LiMn2SnN [P4/mmm] was studied in DFT (PBE), where its E_f equals -0.30 eV atom⁻¹. CaCdS2 [No. 166] was studied in r2SCAN+rVV10, where its E_f equals -1.60 eV atom⁻¹.